crystal	space group	theory	calculated lowest direct energy gap at the G0W0 level including spin–orbit interaction [eV]	calculated G₀W₀+SOC gap difference Eg(direct) − Eg(fundamental) [eV]
ZnIn2Ga2As4Te	P1	G0W0@r²SCAN (with r²SCAN's spin-orbit coupling added)	0.94	0.00
Rb2Mo3O9(TeO3)	No. 146	G0W0@r²SCAN (with r²SCAN's spin-orbit coupling added)	3.69	0.00
AcSeS	No. 62	G0W0@r²SCAN (with r²SCAN's spin-orbit coupling added)	2.31	1.25
NaBi4Mg2O4F9	No. 9	G0W0@r²SCAN (with r²SCAN's spin-orbit coupling added)	4.69	0.00
Na4SrBi2	No. 166	G0W0@r²SCAN (with r²SCAN's spin-orbit coupling added)	0.60	0.00
LiBiSe2	No. 227	G0W0@r²SCAN (with r²SCAN's spin-orbit coupling added)	1.81	0.27
Tl2ReTcS4	No. 1	G0W0@r²SCAN (with r²SCAN's spin-orbit coupling added)	1.34	0.23
aluminum orthoborate (AlBO3)	No. 182	G0W0@r²SCAN	7.40	0.48
Cs3RbPb2Ge2	No. 5	G0W0@r²SCAN (with r²SCAN's spin-orbit coupling added)	1.62	0.14
K3Bi2V3O12	C2/c	G0W0@r²SCAN (with r²SCAN's spin-orbit coupling added)	4.67	0.01
Li2InAlSi2	No. 122	G0W0@r²SCAN (with r²SCAN's spin-orbit coupling added)	0.65	0.00
Ge2ON2	No. 44	G0W0@r²SCAN (with r²SCAN's spin-orbit coupling added)	5.17	0.32
Ba2ZnS3	No. 62	G0W0@r²SCAN (with r²SCAN's spin-orbit coupling added)	3.50	0.00
CdZnTe2	No. 122	G0W0@r²SCAN (with r²SCAN's spin-orbit coupling added)	1.83	0.00
Ca3Al2Ge3O12	No. 5	G0W0@r²SCAN (with r²SCAN's spin-orbit coupling added)	6.36	0.15
MgBeS2	No. 33	G0W0@r²SCAN	6.11	0.07